According to r2SCAN, Ca4Al2Sb2Se3 (P63/mmc) has a net magnetic moment of 0.00 μB/atom.